Calculated properties

Task: estimate the PW6B95-D3(BJ)//ωB97X-D3(BJ) result for gaseous Ni(CH3S)Cp (remark: the singlet is spin-contaminated, so the true gap may be twice this).
Answer: E(singlet) − E(triplet) 36.4 kJ mol⁻¹

Q: What does ωB97M-V//ωB97X-D3(BJ) give for gaseous Mo(NH2)3Cl?
A: The E(singlet) − E(triplet) is 14.8 kJ mol⁻¹.

Task: estimate the r2SCAN-D4//ωB97X-D3(BJ) result for gaseous Re(SiHCl2)Cl4 (remark: the singlet is spin-contaminated, so the true gap may be twice this; strong spin-orbit coupling is left out).
Answer: E(singlet) − E(triplet) 32.8 kJ mol⁻¹

Task: estimate the PW6B95-D3(BJ)//ωB97X-D3(BJ) result for gaseous CuO(hfac) (hfac: hexafluoroacetylacetonate) (remark: the singlet is spin-contaminated, so the true gap may be twice this).
Answer: E(singlet) − E(triplet) 25.8 kJ mol⁻¹